Computed values

We ran r2SCAN meta-GGA on VCoPdPt in I-4m2 and found that its saturation magnetisation μ_0M_s is 0.058 T and its Fermi-level spin polarization is -45 %.
We ran r2SCAN meta-GGA on Mn1 P1 Pd5 in P4/mmm and found that its nearest-neighbour Pd–P distance is 2.41 Å and its nearest-neighbour Mn–Pd distance is 2.76 Å.
When Co1 Sn2 Y1 in P1̄ is calculated with r2SCAN meta-GGA, the principal EFG component Vzz at the Y site is 2.92 ×10²¹ V/m², the EFG asymmetry (Y) is 0.14, the principal EFG component Vzz at the Co site is -1.92 ×10²¹ V/m², the EFG asymmetry (Co) is 0.41, the size of the Co NMR quadrupolar coupling CQ is 19.5 MHz and the highest Co NQR frequency is 4.10 MHz.
When Y2IrIn in P4/mmm is calculated with r2SCAN meta-GGA, the Fermi-level DOS including spin-orbit effects is 0.49 per eV per atom.
When C₁₂H₁₆Cl₂N₄O₅ in P1̄ is calculated with r²SCAN+rVV10 shifted to the HSE06 gap, the long-wavelength refractive index is 1.77, the ion-clamped dielectric constant is 3.15, the index of refraction at 589 nm is 1.83, the long-wavelength refractive-index anisotropy is 0.420, the birefringence (λ = 589 nm) is 0.482 and the νd is 17.
When Cs2CaCe2Se6 in C2/m is calculated with r²SCAN+rVV10, the heat of formation is -1.87 eV per atom.
When Ga1 Nb4 Si1 in P4/mcc is calculated with r2SCAN meta-GGA, the reflectance at 450 nm is 55 %, the reflectance at 550 nm is 55 %, the reflectance at 633 nm is 57 % and the reflectance at 650 nm is 57 %.
We ran GW (G₀W₀@r²SCAN) on Mg3ZnO4 in P4/mmm and found that its theoretical E_gap is 5.38 eV.